Q: What does rev-vdW-DF2 give for SiH₂I₂* dissociation into SiH₂I* and I* on Si-terminated CoSi₂(111) with 5.4 preadsorbed Co atoms per nm² (periodic surface cell of 1.12 square nanometres) (remark: the saddle has no imaginary mode on a rigid slab; the barrier may be too low, as DFT didn't follow the whole path; an earlier saddle may be higher)?
A: The Si-I bond length in the transition state (breaking bond) is 3.35 Å, the net adsorbate charge at the transition state from Bader analysis is -0.23 e and the ZPE difference between transition state and initial state is 0.02 eV.